We ran LDA on clinopyroxene magnesium metagermanate (C2/c) (ε = +3.6% along [001], all other strain components zero) and found that its CBM effective mass is 0.34 m_e. When a sheet of SiF4 is calculated with PBE, the CBM effective mass is 0.63 m_e. When a sheet of Al2SeS (+6% biaxial strain in its plane) is calculated with r2SCAN+D4, the CBM effective mass is 0.41 m_e. When AlBi₂O₆Sc (R3) is calculated with r²SCAN, the CBM effective mass is 1.11 m_e.